Crystal & Symmetry & Theory & Lattice parameter a [Å] & Lattice parameter c [Å] \\
\hline
Ta3Nb2VC6 & P3m1, no. 156 & r2SCAN meta-GGA & 3.133 & 15.27 \\